Computed values

revPBE predicts that the (100) facet of YTiGe [P4/nmm] (film thickness 6.0 Å) has an electronic density of states near the Fermi level (within about 0.2 eV) of 1.473 states/eV per atom. PET-OMAD-S (machine-learned potential) predicts that Cs2ScAsSe [P-6m2] has a V/N of 39.4 Å³ per atom. GGA-PBEsol predicts that Y2AlGa3N6 [P1] has a formation energy per atom of -1.08 eV atom⁻¹. GGA-PBEsol gives the (100) surface of PdNi [C2/m] (8.5 Å film) a specific surface energy of 1.86 J m-2. GGA-PBE gives the (001) facet of TiO2(B) [C2/m] (film thickness 18.8 Å) (remark: doubtful: it includes the strain energy of another functional's geometry) a specific surface energy of 0.36 J m-2. As measured, TiO2 (rutile, P42/mnm) has a mean surface energy of 2.2 J/m² (anhydrous surface). PBE+D3(BJ) gives the neutral point defect V_S (site 1 of 4) in W3MoS8 [Pmm2] (24-atom cell, μ_i = μ_i(pure element)) a formation energy of 3.49 eV. GGA-PBEsol gives a neutral Ga vacancy (site 1 of 2) in Sc3InGa2N6 [P3m1] (48-atom cell) (remark: doubtful) a total magnetization of the cell of 0.188 μ_B and a largest local magnetic moment (spin contribution) of 0.104 μ_B. r²SCAN predicts that the (100) surface of ZrTiCoSi2 [I-4m2] (7.6 Å film) (remark: doubtful: it includes the strain energy of another functional's geometry) has a specific surface energy of 1.96 J m-2. vdW-DF2 predicts that the (010) surface of TaVO5 [P21/m] (9.3 Å film) has a calculated E_gap of 1.12 eV. LDA gives Co3Al8 [C2/m] an electronic density of states near the Fermi level (within about 0.4 eV) of 0.420 states/eV per atom. HSE06 predicts that the (101) facet of body-centered tetragonal C (6.5 Å slab, dangling bonds saturated with H) has an ionization potential of 3.91 eV. GGA-PBE gives RuRhO4 [P21/c] a lattice parameter a of 5.496 Å, a b lattice parameter of 4.521 Å, a c lattice constant of 5.510 Å, a mass per unit volume of 6.965 g cm⁻³, a nearest-neighbor distance averaged over all atoms of 1.955 Å and an interaxial angle β in the conventional cell of 111.1 degrees.